In2CoNiSb2 in R3m, (11-20) surface, 6.5 Å film by vdW-DF-C09 -> workfunction 4.38 eV
(10-10)-oriented trigonal Mg2Ir3Sb surface in P-3m1, 3.8 Å film by DFT-HSE06 -> workfunction 4.06 eV
Ag3CuAl3 in I4mm, (110) surface, 6.3 Å film by r2SCAN+rVV10 -> workfunction 4.52 eV
(110)-oriented orthorhombic CoPd3Ni3 surface in Imm2, 10.6 Å film by DFT-r2SCAN -> workfunction 4.84 eV
ScZrZn2, (010) film, about 14 Å thick ({110} on the underlying cubic axes) by DFT-PBEsol -> workfunction 4.02 eV
Y3Cu2Zn4 in C2/m, (001) surface, 22.7 Å film by HSE12s -> workfunction 3.12 eV
AgCoCl3, neutral Ag vacancy in a sheet, 20-atom cell by r2SCAN+rVV10 (remark: not the ground state) -> workfunction 6.72 eV
(10-11)-oriented rhombohedral RhCo4 surface in R-3m, 8.8 Å film by DFT-PBEsol -> workfunction 4.71 eV